Computed values

PBEsol gives the VW3Cr4 (1 1 0) surface (space group P4/mmm) (10.5 Å film) an E_vac − E_F of 4.84 eV.
HSE06 predicts that the Sc2ZrPd3 (1 1 0) surface (space group P4/mmm) (9.1 Å film) has an E_vac − E_F of 3.61 eV.
HSE06 predicts that the (001) surface of Pd6Au5Ag (space group P2/m) (13.7 Å film) has an E_vac − E_F of 5.35 eV.
optB88-vdW predicts that the RuIr (10-10) surface (space group P-3m1) (7.0 Å film) has an E_vac − E_F of 5.49 eV.